First-principles data

[HSE06 + spin-orbit coupling] tetragonal TiZrBa2N4 (P4mm), n-type carriers: (S²σ/τ)_max at T = 300 K = 6.9 ×10¹⁰ W/(m K² s), (S²σ/τ)_max at T = 600 K = 13 ×10¹⁰ W/(m K² s), (S²σ/τ)_max at T = 900 K = 19 ×10¹⁰ W/(m K² s)
[DFT-r2SCAN] RbVO2(SO4) (P212121): powder SHG coefficient = 0.50 pm/V, max. d_SHG (all polarizations parallel) = 0.69 pm/V, Miller coefficient = 0.054 pm/V